DFT results

compound & functional & remark & result \\
\hline
cyclic adsorbate cyclo[C(CH$_2$CH$_3$)CH$_2$CHCHCHCH] on a Mo(111) slab & optB88-vdW//rev-vdW-DF2 & the same calculation in rev-vdW-DF2 missed its lab check & formation energy ΔE$_f$ with respect to gaseous CH$_4$ and H$_2$ 5.44 eV \\
CH$_3$CH(CH$_3$)O* on Ru(0001) & rev-vdW-DF2 & this method missed its lab check & formation energy E$_f$ with respect to gaseous CH$_4$, H$_2$O and H$_2$ 1.05 eV \\